DFT results

RPBE gives Hf2CoNi3Si4 (C222) (remark: doubtful: it includes the strain energy of another functional's geometry) a heat of formation of -0.71 eV per atom.
SCAN predicts that NiPtCoFe (No. 47) (remark: doubtful: it includes the strain energy of another functional's geometry) has a heat of formation of -0.33 eV per atom.
MACE-MPA-0 (machine-learned potential) gives BiNaTeSe (No. 156) (P3m1 order with 50% unlike pairs) a heat of formation of -0.47 eV per atom.
PET-OMAD-S (machine-learned potential) gives NbTiCN (No. 160) a heat of formation of -1.25 eV per atom.
SevenNet-l3i5 (machine-learned potential) gives Ni2PtFe (No. 25) a heat of formation of -0.12 eV per atom.
PBE+D3 gives GaInS2 (No. 160) a heat of formation of -0.63 eV per atom.
PBE+U gives MnKCs2F7 (No. 127) a heat of formation of -2.89 eV per atom.
SevenNet-0 (machine-learned potential) predicts that Pb2Au5O6 (No. 162) has a heat of formation of -0.34 eV per atom.
DFT-LDA predicts that In5AlN3Sb3 (Pm) (remark: doubtful: it includes the strain energy of another functional's geometry) has a heat of formation of 0.02 eV per atom.
GGA-PBE gives Fe3La4Sb8 (No. 115) a heat of formation of -0.63 eV per atom.
r²SCAN predicts that BiSbS3 (No. 12) (remark: doubtful: it includes the strain energy of another functional's geometry) has a heat of formation of -0.32 eV per atom.
PBE+D3(BJ) gives ScB5N6 (P3m1) a heat of formation of -0.75 eV per atom.